DFT results

| Compound | Space group | System | experimental value | Theory | Remark | Heat of formation [eV/atom] |
|---|---|---|---|---|---|---|
| HgI6PdRb2 | I4/mmm | - | - | DFT-PBE | - | -0.86 |
| S3TeVW | Pmn21 | - | - | PET-OMat-S (machine-learned potential) | doubtful: it includes the strain energy of another functional's geometry | -0.66 |
| GeSi3Ti4 | P2/m | - | - | DFT-PBE | doubtful: it includes the strain energy of another functional's geometry | -0.50 |
| AlInSTe | C2 | - | - | revTPSS | - | -0.35 |
| CdHgSeTe | R3m | - | - | DFT-PBEsol | - | -0.29 |
| F3Rh | R-3c | - | formation enthalpy = -143.6 kcal/mol (298 K) | BLYP | doubtful: it includes the strain energy of another functional's geometry | -1.71 |
| GaInAsSb | R3m | - | - | DFT-PBE | - | -0.13 |
| Ga2STe | R3m | - | - | rev-vdW-DF2 | - | -0.46 |
| wurtzite CdSe | - | - | formation enthalpy = -144.8 kJ/mol | SevenNet-l3i5 (machine-learned potential) | - | -0.62 |
| Zn4SnGeSi2O12 | R3 | - | - | MACE-MPA-0 (machine-learned potential) | - | -1.92 |
| BiS2Se2V | Pm | - | - | PBE+D3(BJ) | - | -0.48 |
| tuite (Ca3O8P2) | - | - | Ca3O8P2 (β, R3c): formation enthalpy = -4120.8 kJ/mol (single crystal, 298 K) | DFT (LDA) | doubtful: it includes the strain energy of another functional's geometry | -3.20 |
| Al2AsGa2P3 | Pm | - | - | PET-OMat-S+D3(BJ) (machine-learned potential) | - | -0.45 |
| Br4Cl4HfZr | P2 | - | - | PET-OMAD-S+D3(BJ) (machine-learned potential) | - | -1.78 |
| IrNiGe2 | P21/m | - | - | DFT-PBEsol | - | -0.38 |
| Al3GaSr | I-4m2 | - | - | rev-vdW-DF2 | doubtful: it includes the strain energy of another functional's geometry | -0.32 |
| Ni5Te8 | P-3m1 | - | - | PET-OMat-S (machine-learned potential) | - | -0.22 |
| Pd4Sb4TeSe3 | R3 | - | - | PET-MAD-S 1.6 (machine-learned potential) | - | -0.41 |
| Ru2GeSi | P21 | - | - | DFT-r2SCAN | - | -0.45 |
| S2Se2SnZr | P2/m | atomically thin sheet, 1-layer-thick film | - | PET-OMat-S (machine-learned potential) | doubtful: it includes the strain energy of another functional's geometry | -0.87 |
| CoNi2Si6 | Immm | - | - | PET-OMat-S (machine-learned potential) | - | -0.41 |
| BiS3Sb3Te3 | Cm | atomically thin sheet, 1-layer-thick film | - | SevenNet-l3i5 (machine-learned potential) | doubtful: it includes the strain energy of another functional's geometry | -0.22 |
| NiAs-type TeZr | P63/mmc | - | - | DFT-PBEsol | - | -0.94 |
| Al3Cd2GaSe8 | C2 | - | - | PET-OMat-S+D3(BJ) (machine-learned potential) | - | -0.73 |